r2SCAN+rVV10//rev-vdW-DF2 run on CH2CHCHCH2/Mo(110) (remark: the same calculation in rev-vdW-DF2 missed its lab check on binding energies) finished: harmonic free energy of adsorption at 10 Pa (200 °C) = -1.98 eV, harmonic free energy of adsorption at 10 Pa (300 °C) = -1.68 eV, harmonic free energy of adsorption at 10 Pa (400 °C) = -1.39 eV
rev-vdW-DF2 run on SiCl3CH3 on Si-terminated tetragonal WSi2(112) (remark: this method missed its lab check on binding energies) finished: harmonic free energy of adsorption at 10 Pa (200 °C) = 0.77 eV, harmonic free energy of adsorption at 10 Pa (300 °C) = 1.01 eV, harmonic free energy of adsorption at 10 Pa (400 °C) = 1.24 eV
rev-vdW-DF2 run on Si2H6 on Si-terminated tetragonal MoSi2(112) (remark: this method missed its lab check on binding energies) finished: harmonic free energy of adsorption at 10 Pa (200 °C) = 0.70 eV, harmonic free energy of adsorption at 10 Pa (300 °C) = 0.91 eV, harmonic free energy of adsorption at 10 Pa (400 °C) = 1.12 eV
rev-vdW-DF2 run on Al(CH3)2Cl/Ru(0001) (remark: this method missed its lab check on binding energies; some starts fell apart, so it may be short-lived) finished: harmonic free energy of adsorption at 10 Pa (200 °C) = -0.49 eV, harmonic free energy of adsorption at 10 Pa (300 °C) = -0.20 eV, harmonic free energy of adsorption at 10 Pa (400 °C) = 0.08 eV